DFT results

crystal; space group; expt.; method; enthalpy of formation [eV per atom]
Mg5HgSTe3Se2; Cm; -; DFT (PBEsol); -0.88
α-quartz silica; P3121; formation enthalpy = -910.94 kJ/mol (alpha, 298 K); SevenNet-0 (machine-learned potential); -2.84